Simulation summary

Crystal & Space group & Theory & ΔH_mix relative to CsNaSe (P4/nmm) and CsLiSe (P4/nmm) [meV/atom] \\
\hline
Cs2NaLiSe2 (cesium sodium lithium selenide) & P-4m2 & PET-OMAD-S+D3(BJ) (machine-learned potential) & 24.96 \\